formula & space group & theory & mean bond length between the Hg site and its 2 nearest neighbours [Å] \\
\hline
HgNa6Sn2 & #12 & r2SCAN & 2.746 \\